r²SCAN shifted to the HSE06 gap gives Rb2Pt(H2O2)(CN)4 [C2/c] a calculated onset above band gap of 0.00 eV, an onset of direct absorption at 10 per μm of 2.61 eV, a direct absorption at 589 nm of 0.00 per μm and an efficiency of an ideal solar cell 0.5 μm thick by direct absorption of 10.7 %.
r²SCAN shifted to the HSE06 gap predicts that O₈PdRbS₂ [C2/m] has a calculated onset above band gap of 0.53 eV, an onset of direct absorption at 10 per μm of 2.82 eV, a direct absorption at 589 nm of 0.00 per μm and an efficiency of an ideal solar cell 0.5 μm thick by direct absorption of 7.6 %.
r²SCAN shifted to the HSE06 gap + spin-orbit coupling gives BiInS₃ [P2₁/m] a calculated onset above band gap of 0.16 eV, an onset of direct absorption at 10 per μm of 2.11 eV, a direct absorption at 589 nm of 9.8 per μm and an efficiency of an ideal solar cell 0.5 μm thick by direct absorption of 25.9 %.
r²SCAN shifted to the HSE06 gap + spin-orbit coupling gives BiSc₂Se₆Tl₃ [C2/m] a calculated onset above band gap of 1.09 eV, an onset of direct absorption at 10 per μm of 1.95 eV, a direct absorption at 589 nm of 16 per μm and an efficiency of an ideal solar cell 0.5 μm thick by direct absorption of 5.9 %.
r²SCAN+rVV10 shifted to the HSE06 gap gives Cl₈Cu₂RbZr [P-1] a calculated onset above band gap of 0.01 eV, an onset of direct absorption at 10 per μm of 1.08 eV, a direct absorption at 589 nm of 1.2 per μm and an efficiency of an ideal solar cell 0.5 μm thick by direct absorption of 22.2 %.
r²SCAN shifted to the HSE06 gap gives double perovskite La₂LiO₆Re a calculated onset above band gap of 0.08 eV, an onset of direct absorption at 10 per μm of 1.76 eV, a direct absorption at 589 nm of 0.64 per μm and an efficiency of an ideal solar cell 0.5 μm thick by direct absorption of 23.0 %.
r²SCAN+U shifted to the HSE06 gap predicts that Gd₂NaO₆W [C2/m] has a calculated onset above band gap of 0.51 eV, an onset of direct absorption at 10 per μm of 4.40 eV, a direct absorption at 589 nm of 0.83 per μm and an efficiency of an ideal solar cell 0.5 μm thick by direct absorption of 12.0 %.
r²SCAN shifted to the HSE06 gap gives Ba₃N₂OZn [P4/mmm] a calculated onset above band gap of 0.01 eV, an onset of direct absorption at 10 per μm of 2.85 eV, a direct absorption at 589 nm of 5.9 per μm and an efficiency of an ideal solar cell 0.5 μm thick by direct absorption of 32.4 %.